Task: estimate the r2SCAN meta-GGA result for the (201) surface of Mo6OsGe (Pm-3).
Answer: work function 4.3 eV